Simulation summary

Q: What does r2SCAN+D3(BJ) give for W$_{2}$Mo$_{3}$Al$_{2}$ (R-3m)?
A: The density of states within about 0.4 eV of the Fermi level is 0.754 states/eV per atom and the energy of mixing from Al2W5 and Al2Mo5 in the R-3m structure is -37.90 meV/atom.

Q: What does HISS give for a neutral vacancy on the lutetium sublattice (4-fold site) in Ga$_{3}$Lu$_{5}$O (Fmmm) (36-site supercell)?
A: The density of states within about 0.4 eV of the Fermi level is 0.343 states/eV per atom.

Q: What does PBEsol give for a zinc-for-palladium substitution in Ni$_{2}$PdCo (P-6m2) (on 1 of 9 sublattice sites)?
A: The density of states within about 0.4 eV of the Fermi level is 1.186 states/eV per atom, the spin polarisation near the Fermi level is -64.73 % and the largest spin moment on one atom is 1.819 μB.

Q: What does WC give for TaTi$_{2}$Si$_{4}$Ge$_{2}$ (C2)?
A: The density of states within about 0.4 eV of the Fermi level is 0.329 states/eV per atom.

Q: What does r2SCAN give for a neutral B interstitial in Pt2NiCu9 (Cmmm) (24-atom cell)?
A: The density of states within about 0.4 eV of the Fermi level is 0.322 states/eV per atom.

Q: What does HSE06 give for ordered Ag$_{4}$Al$_{1.5}$Ga$_{1.5}$ (Pm)?
A: The density of states within about 0.4 eV of the Fermi level is 0.253 states/eV per atom and the energy of mixing from Ag4Al3 and Ag4Ga3 in the R3m structure is 3.917 meV/atom.

Q: What does PBEsol give for a titanium-for-calcium substitution in Mg$_{9}$Ca$_{2}$Ba (R-3m) (with 16.7% titanium) (remark: doubtful)?
A: The density of states within about 0.4 eV of the Fermi level is 0.693 states/eV per atom, the net spin moment of the cell is 2.489 μB and the largest spin moment on one atom is 1.837 μB.

Q: What does r2SCAN+SOC give for a scandium-for-tin substitution in SnCu$_{3}$ (P6$_{3}$/mmc) (on 1 of 6 sublattice sites)?
A: The density of states within about 0.4 eV of the Fermi level is 0.299 states/eV per atom.

Task: estimate the PBEsol result for an iron-for-manganese substitution in a sheet of manganese disulfide (MnS$_{2}$) (with 14.3% iron) (remark: doubtful: the moment doesn't fit the electron count, so bands are partly filled on this k-mesh).
Answer: density of states within about 0.4 eV of the Fermi level 0.445 states/eV per atom, spin polarisation near the Fermi level -19.98 %, net spin moment of the cell 16.73 μB and largest spin moment on one atom 2.500 μB

Q: What does optB88-vdW give for a manganese-for-molybdenum substitution in MoNb$_{3}$ (Fm-3m) (on 1 of 8 sublattice sites)?
A: The density of states within about 0.4 eV of the Fermi level is 1.065 states/eV per atom.

Q: What does BEEF-vdW give for C substituting for O in Zr4O (Pm-3m) (1 in 7)?
A: The density of states within about 0.4 eV of the Fermi level is 0.847 states/eV per atom.

Task: estimate the BEEF-vdW result for Hf3FeCo2 (P-3m1).
Answer: density of states within about 0.4 eV of the Fermi level 0.650 states/eV per atom, spin polarisation near the Fermi level 30.10 % and largest spin moment on one atom 1.024 μB

Q: What does PBEsol give for Ba substituting for La (15-fold site) in La2Zn5Sn (P21/m) (1 in 8)?
A: The density of states within about 0.4 eV of the Fermi level is 0.502 states/eV per atom.

Task: estimate the SOGGA11 result for WVNb (Imma).
Answer: density of states within about 0.4 eV of the Fermi level 0.605 states/eV per atom

Q: What does HSE06 give for a palladium-for-gold substitution in AuRu$_{2}$Y$_{5}$ (Fmmm) (on 1 of 4 sublattice sites)?
A: The density of states within about 0.4 eV of the Fermi level is 0.629 states/eV per atom.

Task: estimate the vdW-DF3-opt2 result for a palladium-for-platinum substitution in SnPtBaGe$_{2}$ (I4mm) (on 1 of 5 sublattice sites).
Answer: density of states within about 0.4 eV of the Fermi level 0.374 states/eV per atom